Calculated properties

InGaZnO4 with an amorphous structure, In atom (bonded to 5 O; 3.52 Å from the defect) at an O vacancy holding one H (charge +1; as H on metal; the missing O was bonded to 1 In, 1 Ga and 1 Zn; nearest metals In at 1.9 Å, Ga at 2.3 Å, Zn at 2.4 Å, In at 2.8 Å and In at 3.4 Å) by LAK on r²SCAN geometries (remark: such values missed their lab check, which had only other elements; a learned potential made the glass) -> quadrupole coupling C_Q of ¹¹⁵In -171 MHz